Calculations on iron diantimonide (I4/mcm) with PBEsol (remark: not the ground state) yield a density of states N(E) averaged over approximately E_F ± 0.2 eV of 0.964 states/eV per atom, an electron spin polarization in an energy window around E_F of -45.45 %, a maximum site-projected spin moment of 1.836 μ_B and an energy per atom referenced to the Pnnm structure of 211.8 meV per atom.
Calculations on rock-salt TiN (Fm-3m) (-0.75% uniaxial strain along [110]) with PBEsol yield a density of states N(E) averaged over approximately E_F ± 0.2 eV of 0.401 states/eV per atom, a ⟨v_F⟩ of 7.324 10⁵ m/s, an E(ε) − E(0) of 0.771 meV per atom and a longitudinal stress in uniaxial tension (+) or compression (−) of -3.598 GPa.
Calculations on AgIn2Sn2 (I4mm) (under biaxial strain of -2.25% in the (001) plane) with PW91 yield a density of states N(E) averaged over approximately E_F ± 0.2 eV of 0.456 states/eV per atom.
With PBEsol, we obtain for AgLi2Sn (F-43m) a density of states N(E) averaged over approximately E_F ± 0.2 eV of 0.260 states/eV per atom, a ⟨v_F⟩ of 10.21 10⁵ m/s, an intraband plasma frequency ω_p (isotropic average) of 6.579 eV and a direction-averaged ρλ of 11.96 10⁻¹⁶ Ω m².
Calculations on CaAg (Cmcm) (-0.5% biaxial strain in the (001) plane) with LDA yield a density of states N(E) averaged over approximately E_F ± 0.2 eV of 0.569 states/eV per atom and a ⟨v_F⟩ of 5.645 10⁵ m/s.
Calculations on TaVW2 (Pmmm) with SCAN yield a density of states N(E) averaged over approximately E_F ± 0.2 eV of 0.864 states/eV per atom and a ⟨v_F⟩ of 5.167 10⁵ m/s.
With LDA, we obtain for ordered GaP0.5Sb0.5 (P3m1) (cell parameters taken from In2PSb) a density of states N(E) averaged over approximately E_F ± 0.2 eV of 0.114 states/eV per atom.
Calculations on B2MnNiP2 (Pm) (under biaxial strain of +1.2% in the (010) plane) with PBEsol yield a density of states N(E) averaged over approximately E_F ± 0.2 eV of 0.398 states/eV per atom, an electron spin polarization in an energy window around E_F of -10.09 %, a maximum site-projected spin moment of 1.528 μ_B, an E(ε) − E(0) of 3.237 meV per atom and an average in-plane stress (tensile positive) of 4.057 GPa.
Calculations on MnSnTi2 (Fm-3m) with WC (remark: doubtful) yield a density of states N(E) averaged over approximately E_F ± 0.2 eV of 1.342 states/eV per atom and a ⟨v_F⟩ of 1.611 10⁵ m/s.
With LDA+U, we obtain for LuIn3 (Pm-3m) a density of states N(E) averaged over approximately E_F ± 0.2 eV of 0.426 states/eV per atom.
With MS2, we obtain for rock-salt aluminum arsenide a density of states N(E) averaged over approximately E_F ± 0.2 eV of 0.369 states/eV per atom and a ⟨v_F⟩ of 7.374 10⁵ m/s.
With r²SCAN, we obtain for vanadium disulfide (P42/mnm) a density of states N(E) averaged over approximately E_F ± 0.2 eV of 0.739 states/eV per atom.
Measurements on Ni (fcc, Fm-3m) find an ordered moment of 0.6 μB (for Ni, 0 K, neutron diffraction). Calculations on bcc nickel with LDA yield a density of states N(E) averaged over approximately E_F ± 0.2 eV of 1.845 states/eV per atom, a ⟨v_F⟩ of 2.596 10⁵ m/s, an electron spin polarization in an energy window around E_F of -41.69 % and a maximum site-projected spin moment of 0.450 μ_B.
With PBE, we obtain for O6Pb2RuSn (P4/mmm) a density of states N(E) averaged over approximately E_F ± 0.2 eV of 0.344 states/eV per atom, an electron spin polarization in an energy window around E_F of -7.46 % and a maximum site-projected spin moment of 1.053 μ_B.
Calculations on Al3As2GaN2 (Fmm2) (+1.5% shear, axes [001] and [010]) with PBE yield a density of states N(E) averaged over approximately E_F ± 0.2 eV of 0.157 states/eV per atom, an E(ε) − E(0) of 0.803 meV per atom and a σ_shear of 1.054 GPa.
With PBEsol, we obtain for Ag7Pd (Pmm2) a density of states N(E) averaged over approximately E_F ± 0.2 eV of 0.295 states/eV per atom.